First-principles data

We ran N12 on a (111) slab of Zn2Ni6N (≈12-Å-thick layer with the outermost Ni substituted by Cu, indices in the ordered crystal's lattice basis) and found that its work function Φ is 4.5 eV. We ran HSE on a (010) film of MgPdF4 (about 13 Å thick ({110} on the underlying tetragonal axes), with Br for the outermost F) and found that its near-Fermi-level density of states (DOS, window half-width ≈ 0.2 eV) is 0.299 states/eV per atom. We ran PBEsol+DMFT on the (110) surface of MnFePtNi3 [P4mm] (5.6 Å film) and found that its largest lasting magnetic moment of any d shell in the paramagnetic regime is 3.921 Bohr magnetons and its largest instantaneous d-shell magnetic moment is 4.005 Bohr magnetons. We ran r2SCAN+SOC on the (001) Pt3RhNb surface [Cmcm] (7.7 Å thick) (remark: doubtful: it includes the strain energy of another functional's geometry) and found that its γ_surf is 2.5 J m-2. When the (11-20) surface plane of CdS (cadmium sulfide) [R3m] (4.1 Å thick) is calculated with r2SCAN+D3(BJ)-ATM, the calculated direct gap E_g,dir is 2.608 eV. Experimentally, bulk CdS (hexagonal, P63mc) has a band gap of 2.42 eV. We ran r²SCAN on the (100) CdKRbO2 surface [I4mm] (8.0 Å thick) and found that its VBM depth below vacuum is 2.9 eV. We ran MACE-MPA-0 (machine-learned potential) on LaCoPb2Si [Fmm2] and found that its polycrystalline shear modulus in the Voigt-Reuss-Hill approximation is 22.12 GPa, its Young's modulus E in the Hill approximation is 60.25 GPa, its elastic stiffness coefficient c11 is 100.5 GPa, its elastic stiffness coefficient c12 is 58.96 GPa, its elastic stiffness coefficient c13 is 58.83 GPa and its elastic stiffness coefficient c33 is 98.83 GPa. When an isolated sheet of PtSn3S8 [R-3m] (2 layers thick) is calculated with HSE06+D3, the average nearest-neighbor distance ⟨d_NN⟩ is 2.454 angstrom, the thickness d from the bottommost to the topmost atom is 8.998 angstrom and the average layer spacing d_avg is 6.048 angstrom.